Task: estimate the r2SCAN result for Ni3IrCa2P4 [P-4m2, no. 115] (at 16 GPa).
Answer: electronic density of states near the Fermi level (within about 0.2 eV) 0.442 states/eV per atom

Q: What does SevenNet-0 (machine-learned potential) give for AlCu3Ag4 [I4/mmm, no. 139]?
A: The V/N is 15.3 Å³ per atom.

Task: estimate the PET-OMAD-S (machine-learned potential) result for In2AgAu8 [C2/m, no. 12].
Answer: E_f -0.08 eV atom⁻¹

Task: estimate the PET-MAD-S 1.6 (machine-learned potential) result for Al2WZr2 [P4/mbm, no. 127].
Answer: lowest q = 0 optical phonon frequency ν_opt (minus sign if imaginary) 70.42 cm-1

Q: What does r2SCAN give for In2SnSe2Te2 [Imm2, no. 44]?
A: The electronic density of states near the Fermi level (within about 0.2 eV) is 0.297 states/eV per atom.

Q: What does OFR2 give for SnCl3F3Si [C2/m, no. 12]?
A: The theoretical band gap is 3.27 eV.

Q: What does HSE06 give for SnIn2Au4Ca [R-3m, no. 166]?
A: The theoretical band gap is 0.00 eV.

Q: What does HSE06 give for MnH2 [I4/mmm, no. 139] (at 15 GPa) (remark: not the ground state)?
A: The theoretical band gap is 0.00 eV.

Q: What does rVV10 give for PbH3BrClF [Pnma, no. 62]?
A: The me* is 1.29 m0.

Task: estimate the HSEsol result for Hf4AuCu2Ga [R-3m].
Answer: electronic density of states near the Fermi level (within about 0.2 eV) 0.604 states/eV per atom

Q: What does SevenNet-l3i5 (machine-learned potential) give for SnInCuCo3 [P3m1, no. 156]?
A: The E_f is 0.10 eV atom⁻¹.

Task: estimate the HSE12 result for Ni5Co6Ir [Cmmm, no. 65].
Answer: electronic density of states near the Fermi level (within about 0.4 eV) 0.296 states/eV per atom, electron spin polarization in an energy window around EF -40.38 % and largest local magnetic moment (spin contribution) 2.242 Bohr magnetons